{"compound": "non-crystalline InGaZnO₄", "system": "Zn atom (neighbours O at 1.87, 1.91, 1.94 and 2.09 Å; nearest metal Zn at 3.07 Å; 3.91 Å from the defect) at interstitial H (charge 0; as H on metal; nearest metals Zn at 1.7 Å, Ga at 2.4 Å, In at 2.7 Å, Zn at 2.8 Å and Ga at 2.9 Å)", "method": "LAK on r²SCAN geometries", "remark": "a learned potential made the glass; the structure isn't a minimum in HSE06; this form is never the stable one in HSE06", "net s spin on the atom (in its PAW sphere) [electrons]": -0.001, "net p spin on the atom (in its PAW sphere) [electrons]": 0.003, "net d spin on the atom (in its PAW sphere) [electrons]": 0.010}